trigonal TiV2MoN4 (P3m1), neutral nitrogen monovacancy (next to 3 Mo and 3 V), 32-atom cell
functional: r2SCAN
electronic DOS in a window of about ±0.4 eV centered on the Fermi energy: 0.499 states/eV per atom

rhombohedral Ge3C (R-3m), (11-20) surface, 7.3 Å film
functional: HSE06
remark: doubtful: it includes the strain energy of another functional's geometry
surface energy: 0.8 J/m^2

tetragonal WRu3CoSi5 (P4mm), copper substitutional on ruthenium (next to 1 Co, 4 Ru, 8 Si and 1 W), 1 in 12
functional: HSE06
electronic DOS in a window of about ±0.4 eV centered on the Fermi energy: 0.325 states/eV per atom

monoclinic Ni4Co4Si3Ge (Pm)
functional: PBEsol
V/N: 11 A^3/atom

triclinic In3Al4As4Sb3 (P1), neutral arsenic monovacancy (site 3 of 4), 42-atom cell
functional: r2SCAN
average outward displacement of the defect's nearest neighbors: -0.361 Å
largest displacement of a host atom: 0.411 Å

CrB-type zirconium monosilicide, bismuth substitutional on silicon, 1 in 12
functional: r2SCAN
electronic DOS in a window of about ±0.4 eV centered on the Fermi energy: 0.388 states/eV per atom

rhombohedral Cd4S3Te (R3m), arsenic substitutional on sulfur (site 2 of 3), 1 in 12
functional: HSE06
calculated ε(lowest unoccupied) − ε(highest occupied): 0.000 eV

triclinic Ga4Al3AsSb6 (P1), neutral gallium monovacancy (site 4 of 4), 42-atom cell, from the pure elements
functional: OFR2
remark: doubtful: it includes the strain energy of another functional's geometry
ΔE_f: 2.5 eV

tetragonal LaAuZn2In (I-4m2), (100) surface, 8.7 Å film
functional: TASK
E_vac − E_F: 3.4 eV

CoCrP2 (P21/m), (001) surface, 17.3 Å film
functional: PBEsol
electronic DOS in a window of about ±0.2 eV centered on the Fermi energy: 0.741 states/eV per atom

monoclinic Ti4PdS8 (C2/m), chlorine substitutional on sulfur (site 1 of 3), 1 in 16
functional: HSE06
electronic DOS in a window of about ±0.4 eV centered on the Fermi energy: 0.278 states/eV per atom

monoclinic ScSbSe3 (P21/m), two-dimensional crystal, 1 layer
functional: HISS
ionization potential: 5.9 eV

orthorhombic Pt3Ni7 (Pmm2)
functional: SOGGA
electronic DOS in a window of about ±0.4 eV centered on the Fermi energy: 1.514 states/eV per atom
spin polarization near the Fermi level: -48.17 %
max. atomic spin moment m_s: 0.680 μ_B

rock-salt hafnium nitride (Fm-3m), rhenium substitutional on hafnium, 1 in 16
functional: HSE06
electronic DOS in a window of about ±0.4 eV centered on the Fermi energy: 0.259 states/eV per atom

cubic MgCu2In (Fm-3m), (110) surface, 4.4 Å film
functional: r2SCAN
surface energy: 0.9 J/m^2

Cd3Zn2Se2Te3 (Imm2), (100) surface, 8.7 Å film
functional: r2SCAN
ionization potential: 5.5 eV

rhombohedral indium monosulfide (InS) (R-3m), two-dimensional crystal, 1 layer
functional: HSE06+D3
electron effective mass m*: 0.24 m_e

monoclinic FeIr2Ni8 (C2/m)
functional: MACE-MPA-0 (machine-learned potential)
incompressibility: 241 GPa

orthorhombic LiEuPSe4 (Ama2), neutral phosphorus monovacancy, 28-atom cell
functional: PBEsol
average outward displacement of the defect's nearest neighbors: 0.043 Å
largest displacement of a host atom: 1.389 Å

trigonal Mg2CdHgSe4 (P3m1), (11-20) surface, 4.3 Å film
functional: r2SCAN
ionization potential: 6.2 eV

monoclinic KCu2NbSe4 (Cm)
functional: HSE06
a-axis lattice constant: 11.47 Å
b-axis lattice constant: 15.66 Å
c-axis lattice parameter: 10.06 Å

NiAs-type aluminum arsenide (P63/mmc), zirconium substitutional on aluminum, 1 in 18
functional: HSE06
substitution energy E_sub: -1.6 eV

hexagonal Sc4GaAlN2 (P-6m2), (11-20) surface, 8.0 Å film
functional: r2SCAN
E_vac − E_F: 2.8 eV

monoclinic Al5PSb2As2 (Cm)
functional: PBEsol
remark: doubtful
total (electronic + ionic) dielectric constant: 12

tetragonal FeIr4Al3 (P4/mmm), neutral aluminum monovacancy (site 2 of 3), 32-atom cell, from the pure elements
functional: PBEsol
ΔE_f: 2.6 eV

monoclinic ZnInGeAs3 (Cm), (010) surface, 6.1 Å film
functional: r2SCAN
surface energy: 0.7 J/m^2

double perovskite barium holmium niobate, (110) surface, 11.9 Å film
functional: HSE06
electron affinity: 2.5 eV

orthorhombic K2Li2SnTe4 (Fmm2), (110) surface, 4.3 Å film
functional: HSE06
electron affinity: 3.5 eV

Rb2NiF5 (P4/mmm)
functional: PBEsol
electronic DOS in a window of about ±0.4 eV centered on the Fermi energy: 0.215 states/eV per atom
spin polarization near the Fermi level: 8.02 %
max. atomic spin moment m_s: 0.073 μ_B

orthorhombic Mo3Co5 (Cmmm)
functional: LDA
remark: doubtful: it includes the strain energy of another functional's geometry
formation energy: 0.1 eV per atom

hexagonal Zr5Pb3Te (P63/mcm), neutral lead monovacancy, 36-atom cell
functional: HSE06
electronic DOS in a window of about ±0.4 eV centered on the Fermi energy: 0.469 states/eV per atom

orthorhombic Ge4Si3 (Imm2), phosphorus substitutional on silicon (site 6 of 6), 1 in 12
functional: r2SCAN
substitution energy E_sub: 0.6 eV